Calculated properties

polar o-HfO<sub>2</sub> with 12.5% of the cations replaced by Al and 3.12% of the O sites left vacant as compensation, (001) film at -2% biaxial strain, one quasi-random Hf28Al4O62 cell, single domain, axis 1 the long one and 3 along the polarization as counted from fluorite by r2SCAN+rVV10 (remark: a more distorted form of the stress-free polar phase is lower) -> clamped-ion piezoelectric constant e33 0.55 C/m², internal-strain part of the piezoelectric constant e33 -2.25 C/m², clamped-ion elastic constant C33 475 GPa
polar o-HfO<sub>2</sub> with 6.25% of the cations replaced by Sc and 1.56% of the O sites left vacant as compensation, (001) film at +3% biaxial strain, one quasi-random Hf30Sc2O63 cell, single domain, axis 1 the long one and 3 along the polarization as counted from fluorite by r2SCAN+rVV10 -> clamped-ion piezoelectric constant e33 0.51 C/m², internal-strain part of the piezoelectric constant e33 -2.86 C/m², clamped-ion elastic constant C33 417 GPa
zirconium-doped wurtzite Al<sub>0.75</sub>Sc<sub>0.25</sub>N (6.25% of the cation sites) with 2.08% compensating cation vacancies, (0001) film at -1% biaxial strain, one quasi-random Al32Sc12Zr3N48 cell, single domain by r2SCAN+rVV10 -> clamped-ion piezoelectric constant e33 -0.49 C/m², internal-strain part of the piezoelectric constant e33 3.00 C/m², clamped-ion elastic constant C33 389 GPa
wurtzite GaN co-doped with Zn (12.5% of cation sites) and Mo (4.17% of cation sites), stress-free, one quasi-random Ga40Zn6Mo2N48 cell, single domain by r2SCAN+rVV10 -> clamped-ion piezoelectric constant e33 -0.89 C/m², internal-strain part of the piezoelectric constant e33 1.71 C/m², clamped-ion elastic constant C33 440 GPa
polar o-Hf<sub>0.5</sub>Zr<sub>0.5</sub>O<sub>2</sub> with 18.8% of the cations replaced by Nd and 4.69% of the O sites left vacant as compensation, stress-free, one quasi-random Hf13Zr13Nd6O61 cell, single domain, axis 1 the long one and 3 along the polarization as counted from fluorite by r2SCAN+rVV10 (remark: the polar phase is strongly distorted) -> clamped-ion piezoelectric constant e33 0.34 C/m², internal-strain part of the piezoelectric constant e33 -0.33 C/m², clamped-ion elastic constant C33 413 GPa
wurtzite AlN co-doped with Zn (25% of cation sites) and Ta (12.5% of cation sites), stress-free, one quasi-random Al30Zn12Ta6N48 cell, single domain by r2SCAN+rVV10 -> clamped-ion piezoelectric constant e33 -0.67 C/m², internal-strain part of the piezoelectric constant e33 2.40 C/m², clamped-ion elastic constant C33 434 GPa
polar o-ZrO<sub>2</sub> with 3.12% of the cations replaced by Sr and 1.56% of the O sites left vacant as compensation, (001) film at +1% biaxial strain, one quasi-random Zr31SrO63 cell, single domain, axis 1 the long one and 3 along the polarization as counted from fluorite by r2SCAN+rVV10 -> clamped-ion piezoelectric constant e33 0.59 C/m², internal-strain part of the piezoelectric constant e33 -2.47 C/m², clamped-ion elastic constant C33 403 GPa
silicon-doped wurtzite AlN (6.25% of the cation sites) with 2.08% compensating cation vacancies, (0001) film at +1% biaxial strain, one quasi-random Al44Si3N48 cell, single domain by r2SCAN+rVV10 -> clamped-ion piezoelectric constant e33 -0.38 C/m², internal-strain part of the piezoelectric constant e33 2.08 C/m², clamped-ion elastic constant C33 461 GPa
polar o-ZrO<sub>2</sub> with 12.5% of the cations replaced by Lu and 3.12% of the O sites left vacant as compensation, stress-free, one quasi-random Zr28Lu4O62 cell, single domain, axis 1 the long one and 3 along the polarization as counted from fluorite by r2SCAN+rVV10 (remark: functionals disagree widely) -> clamped-ion piezoelectric constant e33 0.52 C/m², internal-strain part of the piezoelectric constant e33 -0.95 C/m²
La-substituted wurtzite Al<sub>0.67</sub>Sc<sub>0.33</sub>N (8.33% cation-site substitution), (0001) film at +3% biaxial strain, one quasi-random Al28Sc16La4N48 cell, single domain by r2SCAN+rVV10 -> clamped-ion piezoelectric constant e33 -0.35 C/m², internal-strain part of the piezoelectric constant e33 3.63 C/m², clamped-ion elastic constant C33 322 GPa
B-substituted wurtzite Al<sub>0.75</sub>Sc<sub>0.25</sub>N (8.33% cation-site substitution), stress-free, one quasi-random Al32Sc12B4N48 cell, single domain by r2SCAN+rVV10 -> clamped-ion piezoelectric constant e33 -0.53 C/m², internal-strain part of the piezoelectric constant e33 2.78 C/m², clamped-ion elastic constant C33 414 GPa
polar o-phase ZrO<sub>2</sub> with Ce on 12.5% of cation sites, the dopants occupying neighbouring cation planes one after another, perpendicular to the Pca2_1 c axis, stress-free, Zr28Ce4O64 cell, single domain, axis 1 the long one and 3 along the polarization as counted from fluorite by r2SCAN+rVV10 -> clamped-ion piezoelectric constant e33 0.65 C/m², internal-strain part of the piezoelectric constant e33 -2.51 C/m², clamped-ion elastic constant C33 414 GPa
Sc-substituted wurtzite AlN (33.3% cation-site substitution), (0001) film at +3% biaxial strain, one quasi-random Al32Sc16N48 cell, single domain by r2SCAN+rVV10 (remark: functionals disagree widely) -> clamped-ion piezoelectric constant e33 -0.25 C/m², internal-strain part of the piezoelectric constant e33 3.98 C/m²
B-substituted wurtzite Al<sub>0.67</sub>Sc<sub>0.33</sub>N (16.7% cation-site substitution), (0001) film at -1% biaxial strain, one quasi-random Al24Sc16B8N48 cell, single domain by r2SCAN+rVV10 -> clamped-ion piezoelectric constant e33 -0.49 C/m², internal-strain part of the piezoelectric constant e33 2.63 C/m², clamped-ion elastic constant C33 399 GPa
wurtzite AlN with Mg on 6.25% of the cation sites and compensating vacancies on 2.08% of the N sites, stress-free, one quasi-random Al45Mg3N47 cell, single domain by r2SCAN+rVV10 -> clamped-ion piezoelectric constant e33 -0.36 C/m², internal-strain part of the piezoelectric constant e33 1.98 C/m², clamped-ion elastic constant C33 443 GPa
Al-doped, O-deficient Pca2_1 HfO<sub>2</sub> with Al on 6.25% of cation sites and O vacancies on 1.56% (charge-compensating) plus 1.56% (uncompensated) of the O sites, stress-free, one quasi-random Hf30Al2O62 cell, single domain, axis 1 the long one and 3 along the polarization as counted from fluorite by r2SCAN+rVV10 -> clamped-ion piezoelectric constant e33 0.56 C/m², internal-strain part of the piezoelectric constant e33 -2.07 C/m², clamped-ion elastic constant C33 452 GPa